Simulation summary

crystal, space group, case, method, remark, result
hexagonal InKO₂, P6₃/mmc, on the lattice of KRhO2, r²SCAN, -, theoretical band gap 3.62 eV
tetragonal TaTlK₂Se₄, I4̄2m, -, r²SCAN, -, volume 32.2 Å³ per atom
trigonal SnInRbBr₆, P312, -, vdW-DF2, -, theoretical band gap 1.90 eV
tetragonal Pt₈Re, I4/mmm, -, HSE06, -, lowest optical phonon at the zone centre (negative if imaginary) 80.09 cm⁻¹
tetragonal GaCuTi₄, I422, -, PBEsol, -, lowest optical phonon at the zone centre (negative if imaginary) 116.4 cm⁻¹
tetragonal AgPtW, P4/nmm, "+2.4% biaxial strain in the (001) plane, other dimensions held", r²SCAN, -, "density of states within about 0.2 eV of the Fermi level 0.411 states/eV per atom; energy relative to the unstrained cell 27.06 meV/atom; mean in-plane stress, positive in tension 10.42 GPa"
Zr2MoRu, Fm-3m, -, PBEsol, -, "elastic constant C44 53.48 GPa; Drude plasma energy (mean over directions) 6.909 eV; resistivity times mean free path, ρλ (mean over directions) 6.322 10⁻¹⁶ Ω m²; Poisson's ratio (Hill average) 0.334; longitudinal speed of sound in a polycrystal 5.462 km/s; transverse speed of sound in a polycrystal 2.728 km/s"
orthorhombic Al₃PAs₂, Pmm2, -, GFN1-xTB (tight binding), -, volume 21.5 Å³ per atom
AuPO4, C2/c, -, WC, -, theoretical band gap 1.74 eV
trigonal In₆As₅N, P31m, +1% biaxial strain in the (10-10) plane, PBEsol, -, "energy relative to the unstrained cell 1.702 meV/atom; mean in-plane stress, positive in tension 1.106 GPa"
cubic SnRhMnTi, F4̄3m, -, LDA, without LO-TO splitting, top optical phonon 247 cm⁻¹
Sc3Zn2Ga, P-3m1, -, LDA (VWN), -, density of states within about 0.2 eV of the Fermi level 0.830 states/eV per atom
monoclinic ordered InBr₀.₆I₀.₄, C2/m, -, PBEsol, -, volume 36.0 Å³ per atom
orthorhombic CdGe₂SiP₄, Fmm2, -, PBEsol+D3, -, theoretical band gap 0.00 eV
tetragonal ordered Sc₂TiMg₀.₅Zn₀.₅N, I4/mmm, -, r²SCAN, doubtful: the cell and its end members may not have kept one structure, energy of mixing from Sc2TiZnN and Sc2TiMgN in the P4/mmm structure 11.30 meV/atom
1T-SnSe₂, -, -, r²SCAN+D3(BJ), -, lowest optical phonon at the zone centre (negative if imaginary) 122.7 cm⁻¹